Simulation summary

Calculations on N on O's site next to Sc on Zr's site in monoclinic ZrO2 in P21/c (charge +1, spin 1/2, on the O site with 3 Zr at a mean 2.09 Å, about C1 symmetry, nucleus: Sc with 6 O at 2.06 to 2.27 Å and 1 N at 2.13 Å, part of the defect, 2.13 Å from the atom with the most spin) with DD-PBE0 on HSE06 geometries (remark: transition-metal guests' couplings missed their lab check) yield an a_iso(⁴⁵Sc) of -6.25 MHz and a (A∥ − a_iso)/2 for the ⁴⁵Sc nucleus of 1.31 MHz.